Calculated properties

formula & system & method & remark & result \\
\hline
amorphous SiO₂ with a methylated surface, used as a model of SiOCH, having 2.8 Si-CH₃ and 1.4 OH per square nanometer & (1,3-cyclohexadiene)(p-cymene)ruthenium adsorbed on a full inhibitor layer of bis(dimethylamino)dimethylsilane (bound by SiMe2(NMe2)2 + H* → SiC4H12N* + C2H7N; 0.7 per nm²), in-plane cell area 1.45 nm², pressure of the gas 10 Pa & transition-state theory on ωB97M-V//r2SCAN+rVV10 & not checked against measurements; one patch of a glass that a learned potential made; the slab may have a lower form; with estimated vibrations & log10 of the equilibrium fractional coverage by the intact molecule, ignoring reactions (250 °C) -6.4 \\
clean Ru(0001) surface & MoCl5 adsorbed on a full inhibitor layer of trimethoxy(propyl)silane (bound by Si(nPr)(OMe)3 → SiC6H15O3* + ½ H2; 1.9 per nm²), less one molecule per cell,, in-plane cell area 1.57 nm², pressure of the gas 10 Pa & transition-state theory on r2SCAN+rVV10 & not checked against measurements; with estimated vibrations & log10 of the equilibrium fractional coverage by the intact molecule, ignoring reactions (400 °C) 0.0 \\